When an ordered monolayer of the sulfonic acid C10H5F17O3S (R-SO3H → RSO3* + H*, R = 1H,1H,2H,2H-perfluorodecyl, H* on a surface anion) on pristine anatase TiO2(101) (coverage 2.07 molecules nm⁻², 2 per surface cell) is calculated with optB88-vdW on rev-vdW-DF2 geometries (remark: this kind of calculation missed its lab check; such changes were mostly too negative), the vacuum level shift ΔE_vac on coating, excluding band bending is 0.18 eV.